First-principles data

| Crystal | Symmetry | Functional | Result |
|---|---|---|---|
| (311) Mg2NiRh5B2 surface | P4/mbm | r2SCAN | surface energy 2.1 J/m² |
| NiPd6In | Fm-3m | r2SCAN | volume 15 Å³ per atom |